Computed values

| formula | space group | case | functional | remark | result |
|---|---|---|---|---|---|
| Cs2PtAuH6 | Fm-3m | - | revPBE | - | calculated VBM–CBM gap 0.00 eV |
| Hf2ZrTiO8 | P2 | -0.8% uniaxial strain along [001] | GGA-PBEsol | - | calculated E_g (direct) 2.979 eV |
| BiSbTe3 | Immm | - | r²SCAN | - | DOS near E_F (about ±0.2 eV) 0.604 states/eV per atom |
| Ta2VSi6 | C222 | - | optB88-vdW | doubtful: it includes the strain energy of another functional's geometry | formation enthalpy -0.33 eV per atom |